Task: estimate the SevenNet-l3i5 (machine-learned potential) result for rhombohedral VMn3Ag3S8 (space group R-3m, no. 166) ((0001) plane strained biaxially by -0.75%).
Answer: energy relative to the unstrained cell 0.572 meV/atom and mean in-plane stress, positive in tension -0.651 GPa

Task: estimate the r2SCAN result for tetragonal UCs2O4 (space group I4/mmm, no. 139) ((001) plane strained biaxially by +2.25%).
Answer: energy relative to the unstrained cell 9.237 meV/atom and mean in-plane stress, positive in tension 3.033 GPa

Task: estimate the PET-MAD-S 1.6 (machine-learned potential) result for monoclinic SnIn7Pt4Rh2 (space group Pm, no. 6) (uniaxial [100] strain of +1.6%).
Answer: energy relative to the unstrained cell 0.964 meV/atom and uniaxial stress, positive in tension 0.895 GPa

Task: estimate the PET-OMat-S (machine-learned potential) result for tetragonal HgCdMg2Te4 (space group I-4, no. 82) ((001) plane strained biaxially by +3%).
Answer: energy relative to the unstrained cell 6.506 meV/atom and mean in-plane stress, positive in tension 0.998 GPa

Q: What does PET-OMat-S (machine-learned potential) give for α-AgSbS2 (space group C2/c) (+2.4% biaxial strain in the (100) plane, other dimensions held)?
A: The energy relative to the unstrained cell is 3.562 meV/atom and the mean in-plane stress, positive in tension is 0.852 GPa.

Task: estimate the PBEsol result for Mn4N (space group Pm-3m) (-1.5% biaxial strain in the (110) plane) (remark: doubtful).
Answer: energy relative to the unstrained cell 7.540 meV/atom and mean in-plane stress, positive in tension -8.368 GPa

Task: estimate the PBEsol result for TiTaIrNi5 (space group Pmm2) (-1% biaxial strain in the (010) plane).
Answer: energy relative to the unstrained cell 3.052 meV/atom and mean in-plane stress, positive in tension -4.125 GPa

Task: estimate the PBEsol result for TaNb3Co4P4 (space group Pm) (+6.75% shear strain between [100] and [001]).
Answer: energy relative to the unstrained cell 24.14 meV/atom and shear stress 9.282 GPa